Computed values

LaNiO3 (R-3c) by r2SCAN, from the optical spectrum → ħω_p (Drude) 3.02 eV
WO3 (#167) by r²SCAN → density ρ 7.37 g/cm3, energy relative to competing phases 40 meV/atom, cohesive energy 6.40 eV/atom [expt.: WO3 (P21/c): density 7.16 g/cm³, cohesive energy 2439.8 kJ/mol, or 6.3217 eV per atom (enthalpy of atomisation at 298.15 K)]
Sc4ZrP5 (#194) by r²SCAN → density ρ 3.78 g/cm3, energy relative to competing phases 38 meV/atom, cohesive energy 5.52 eV/atom, DOS at the Fermi level 0.28 per eV per atom
Cu2MgTe2 (#166), (11-20) slab by r2SCAN+rVV10 → ionization energy 4.6 eV
RbAsS2 (C2/c) by r2SCAN+rVV10 → density ρ 3.10 g/cm3, energy relative to competing phases 49 meV/atom, cohesive energy 3.24 eV/atom
SiAs5 (#10) by r2SCAN+rVV10 → density ρ 4.55 g/cm3, energy relative to competing phases 41 meV/atom, cohesive energy 3.36 eV/atom
Tl2Pd5Se6 (#136) by r²SCAN → magnetic moment per atom 0.0 μB per atom
RbTlCr2V6O16 (P1) by r2SCAN+U → G 62 GPa, Young's modulus of elasticity 162 GPa
ordered AuIn0.5Ga0.5Te2 (#49) by r²SCAN → computed electronic band gap 0.8 eV
ordered In1.5Ga0.5O3 (#146), temperature: 300, carriers: electrons, doping: 19 by r²SCAN → longitudinal modulus CL as entered in AMSET 285 GPa
CsCuTe2SeS (#19), temperature: 300 by Boltzmann equation in the hybrid HSE06 → HSE06 mean relative line width of the phonon modes at 300 K from the Peierls-Boltzmann equation 8.11 %
BaCuScTe3 (#63), temperature: 600, bands: hse06, carriers: holes, doping: 19 by phonons at Γ and the response to a field (r2SCAN) → AMSET input static dielectric constant ε0 20.2, effective PO phonon energy ħω_PO 20 meV
CsBa3 (#225) by r2SCAN+rVV10, from the Fermi surface → mean plasma energy ħω_p 1.71 eV
Ni12Cu8Al3B6 (#225) by r²SCAN → average volume per atom 10 Å³ per atom
Sr2Ni5Ge3 (#166) by r²SCAN → magnetic moment per atom 0.0 μB per atom
Ba3LaTi4O12 (R32) by r²SCAN → G 110 GPa, Young's modulus of elasticity 275 GPa
Pb3ZnO4 (#218) by r²SCAN → average volume per atom 17 Å³ per atom
Zn2Ga2O5 (#8), temperature: 300 by Boltzmann equation in r2SCAN → mean phonon thermal conductivity at 300 K calculated with the r2SCAN functional 13.1 W/(m K), worst-direction phonon thermal conductivity kph at 300 K (Boltzmann transport, r2SCAN) 7.94 W/(m K), lattice thermal conductivity anisotropy ratio κ_max/κ_min at 300 K (BTE, r2SCAN) 2.52, mean fractional phonon linewidth at T = 300 K from r²SCAN Boltzmann transport calculations 1.20 %, r2SCAN BTE coherent share of κ_lat at 300 K 1.00 %
HfTaO3N (P21) by HSE → ε∞ 5.50, frequency of the lowest Γ-point optical mode 126 cm^-1, highest Γ-point phonon frequency including LO–TO splitting 833 cm^-1
K3NaNi2O4 (C2/m) by r2SCAN+U → compression modulus 36 GPa
BaIr2O6 (#162) by r²SCAN → magnetic moment per atom 0.0 μB per atom
Re5Al3 (#129) by r²SCAN → compression modulus 264 GPa
InGa2AlAs4 (I-42m), donors: 5, acceptors: 5, bias: 0.3 by HSE06 with spin-orbit coupling → computed minimum direct gap minus fundamental gap 0.00 eV, electron density-of-states effective mass on the n side 0.14 m_e
Lu2GeO5 (#15) by HSE → a-axis lattice thermal conductivity at 300 K (BTE, HSE06) 3.70 W/(m K), lattice thermal conductivity along the b axis at 300 K from the Boltzmann transport equation with HSE06 3.08 W/(m K), HSE06 κph(300 K) along the crystallographic c axis from the Peierls–Boltzmann equation 2.98 W/(m K), HSE06 BTE mean free path Λ50 at 50% thermal conductivity accumulation at 300 K 46.3 nm, direction-averaged LTC in the isotopically pure limit at 300 K (phonon BTE at the HSE06 level) 3.15 W/(m K), HSE06-BTE ratio of four-phonon to total scattering for heat-conducting modes at T = 300 K 5.7 %
CsZn2As2 (#139), spin-orbit: if heavy by r²SCAN → phonon-limited resistivity along the most conductive direction at 300 K 21.83 μΩ cm, resistivity anisotropy ρ_max/ρ_min 17.02, Ziman resistivity ρe-ph at T = 77 K (r²SCAN plus SOC correction, if any) 6.29 μΩ cm, phonon-limited TCR at 300 K (r2SCAN, including any SOC correction) 0.348 % per K, electron transport relaxation time τtr at 300 K (Drude model, r2SCAN, incl. any SOC correction) 12.2 fs, ħω_p (r2SCAN, incl. any SOC correction) 3.54 eV
Sc2HfS4 (#12) by r2SCAN+rVV10 → magnetic moment per atom 0.0 μB per atom
Cu2InSeS2 (Cc) by r²SCAN → ρ(300 K) 37 μΩ cm
Cd2In3GaGe2N8 (P1) by r²SCAN → enthalpy of formation -0.2 eV/atom
ScBC (#194) by r²SCAN → density ρ 4.20 g/cm3, energy relative to competing phases 45 meV/atom, cohesive energy 6.60 eV/atom, DOS at the Fermi level 0.12 per eV per atom
KGaTe2 (#5) by r2SCAN+rVV10 → density ρ 4.32 g/cm3, energy relative to competing phases 13 meV/atom, cohesive energy 3.07 eV/atom
MgSnAsP (#24) by r²SCAN → enthalpy of formation -0.4 eV/atom
Pd2Ga2O7 (#10) by r²SCAN → enthalpy of formation -1.2 eV/atom